DFT results

Nb2Co2CuAg in Pmma, orthorhombic, +3% shear strain between [100] and [010] / DFT (PBEsol) / magnetic moment: 0.17 Bohr magnetons per atom
alpha-cristobalite GeO2 in P41212 / PBE+D3(BJ) / ΔEf: -1.59 eV/atom [experimental value: GeO2 (hexagonal, α-quartz type, P3121): formation enthalpy = -132.3 kcal/mol (298 K)]